DFT results

Compound & System & Theory & Remark & Result \\
\hline
wurtzite-structure GaN containing 8.33 at.% strontium and 8.33 at.% hafnium relative to total cations & fully relaxed, one Ga40Sr4Hf4N48 SQS, lowest unconstrained polarization switching pathway found for 48 f.u. & r2SCAN+rVV10 & - & volume per cation at the transition state 24.77 Å3; c/a ratio at the transition state 1.603; calculated energy gap (at the transition state) 1.4 eV \\
polar orthorhombic ZrO2 whose cation sites are 6.25% La and 6.25% Sc, with 3.12% of the O sites vacant to compensate & zero stress, one Zr28La2Sc2O62 special quasirandom structure (SQS) & r2SCAN+rVV10 & a more distorted form of the stress-free polar phase is lower & crystal volume per cation-sublattice site 34.54 Å3; mean displacement of the anions along the polar axis from the cubic fluorite positions 0.251 Å \\
(Al,W)-codoped HfO2 in the non-polar Pbcn phase, with Al on 6.25% and W on 3.12% of cation sites & zero stress, one Hf29Al2WO64 special quasirandom structure (SQS) & r2SCAN+rVV10 & - & crystal volume per cation-sublattice site 35.65 Å3 \\
calcium-doped ZnO, rocksalt phase, doping level 16.7% of cation sites & zero stress, one Zn40Ca8O48 special quasirandom structure (SQS) & r2SCAN+rVV10 & - & crystal volume per cation-sublattice site 20.51 Å3 \\